First-principles data

- wurtzite aluminum nitride [P6_3mc, No. 186], C–Ge complex (C_N–Ge_Al), charge -1, spin 1/2, about Cs symmetry, nucleus: N with 3 Al at 1.86 to 1.87 Å and 1 Ge at 2.05 Å, 2.05 Å from the atom with the most spin: r²SCAN on HSE06 geometries (remark: this charge is never the stable one; in a test radical the isotropic part was over 25% off the all-electron value) isotropic ¹⁴N hfcc 66.7 MHz, ¹⁴N anisotropic hyperfine constant b (A∥ = a + 2b) 5.35 MHz